Simulation summary

Task: estimate the PBEsol result for rhombohedral Pd6Te5Se (space group R32).
Answer: ρ_calc 9.147 g/cm^3, ⟨dNN⟩ 2.730 angstrom, unit-cell parameter a 7.116 angstrom, c 16.83 angstrom, average bond length from Se to its 6 closest atoms 2.718 angstrom and average bond length from Te to its 6 closest atoms 2.764 angstrom